First-principles data

crystal, space group, system, functional, remark, result, experimental value
Cs3PSeS2, No. 8, Cm order with 33% unlike pairs, GGA-PBEsol, -, V/N 34.0 Å³ per atom, -
A15 Mo3Si, -, -1.5% uniaxial strain along [001], DFT-LDA, doubtful, D(E) averaged from about 0.2 eV below to about 0.2 eV above EF 0.495 states/eV per atom, -
HCl, No. 62, at 3 GPa, HSEsol, -, computed band gap 7.30 eV, -
Pt7Ni4, No. 2, -, GGA-PBEsol, -, enthalpy of formation -0.05 eV/atom, -
Co2Ag3Cu2, No. 12, -, GGA-PBEsol, -, V/N 13.5 Å³ per atom, -
Ti3Al2Cu, No. 164, -, r²SCAN, -, D(E) averaged from about 0.2 eV below to about 0.2 eV above EF 0.750 states/eV per atom, -
pyrochlore Y2Mo2O7, -, +2% biaxial strain in the (001) plane, HSE, -, computed band gap 0.00 eV, -
ZnO, P3m1, +3.6% biaxial strain in the (0001) plane, DFT-LDA, -, mh* (harmonic average over directions) 0.377 m₀, "unstrained ZnO (wurtzite, P63mc): hole mass = 0.59 m_e"
CdRhCl6, R-3, -, PET-OMat-S (machine-learned potential), -, V/N 23.5 Å³ per atom, -
C4H8N2O2Se, No. 2, -3% uniaxial strain along [010], HSE06+D3, -, computed smallest direct gap 3.462 eV; mh* (harmonic average over directions) 3.802 m₀; tension-positive uniaxial stress -0.237 GPa, -
Mo2O2ICl7, No. 1, -, rev-vdW-DF2, doubtful, mh* (harmonic average over directions) 2.227 m₀, -
Mg3In2Ge3, No. 71, -, PET-OMAD-S (machine-learned potential), -, "VRH shear modulus G 12.83 GPa; aggregate Young's modulus Y (VRH) 35.43 GPa; ν (Hill average) 0.381; longitudinal sound velocity vl (polycrystalline) 3.576 km/s; speed of sound (shear waves, polycrystal) 1.571 km/s; elastic Debye temperature θD 192.1 K", -
CuZn4O5, No. 71, -, AM05, -, net magnetic moment μ 0.07 Bohr magnetons per atom, -
Ag2PdAu9, No. 12, -, mBEEF, doubtful: it includes the strain energy of another functional's geometry, enthalpy of formation -0.07 eV/atom, -
AgCu, No. 123, -, SevenNet-l3i5 (machine-learned potential), -, VRH shear modulus G 34.59 GPa; aggregate Young's modulus Y (VRH) 94.52 GPa; C11 168.8 GPa; C12 80.19 GPa; C13 106.9 GPa; C33 136.9 GPa, -
Zr6Ge2N, No. 162, +1% biaxial strain in the (11-20) plane, r2SCAN+SOC, -, D(E) averaged from about 0.2 eV below to about 0.2 eV above EF 0.749 states/eV per atom, -
Mg2AgAu3Cd10, No. 8, -, r²SCAN, -, density 9.580 g/cm3; average nearest-neighbor distance 2.822 Å; unit cell dimension a 11.16 Å; cell parameter along the b axis 9.441 Å; lattice parameter c 6.414 Å; β (conventional cell) 106.2 degrees, -
TlPbIBr2, No. 36, on the lattice of CsPbIBr2, HSE, -, average nearest-neighbor distance 3.125 Å; average distance from the Tl site to its 8 nearest neighbors 3.790 Å, -
YTi2S4I, No. 123, -3% biaxial strain in the (001) plane, PET-OMAD-S (machine-learned potential), -, V/N 23.6 Å³ per atom, -
CsAgO, No. 139, on the lattice of CsAuO, CAM-B3LYP, -, computed band gap 5.65 eV, -
CaLaSeS, No. 99, -, HSE, -, V/N 25.8 Å³ per atom, -
Ag2CoSiTe4, No. 121, +1.6% biaxial strain in the (001) plane, PET-OMat-S (machine-learned potential), -, ΔE vs. the undeformed cell 1.958 meV per atom; average in-plane stress (tensile positive) 0.685 GPa, -
Y4Hf2As5P, No. 8, -1.2% uniaxial strain along [010], r²SCAN, -, V/N 22.2 Å³ per atom, -
AuNa2AsS4, No. 31, -, TASK, -, mh* (harmonic average over directions) 1.157 m₀, -
Pt4NiCu5, C2/m, -, BEEF-vdW, -, net magnetic moment μ 0.10 Bohr magnetons per atom, -
AgCd2AlTe4, No. 121, -, GGA-PBEsol, -, compression modulus 45 GPa, -
In3Se2S, No. 156, at 3 GPa, PET-OMat-S+D3(BJ) (machine-learned potential), -, compression modulus 48 GPa, -
TiIr, No. 123, -, vdW-DF-cx, -, computed band gap 0.00 eV, "TiIr (phase not stated): band gap = 0 eV (a metal, no gap)"
Ni3Cu, Pmmn, -, GGA-PBEsol, -, net magnetic moment μ 0.36 Bohr magnetons per atom, -
CaAg2Se4, No. 88, at 1 GPa, PET-MAD-S 1.6 (machine-learned potential), doubtful: it relaxed to a cell whose proportions differ from the given one's by over 8%, V/N 24.8 Å³ per atom, -
RhGa2, P4/mmm, -, MACE-MPA-0 (machine-learned potential), -, V/N 17.2 Å³ per atom, -
Pb4ZnSe2Te3, No. 107, -, GGA-PBEsol, -, enthalpy of formation -0.34 eV/atom, -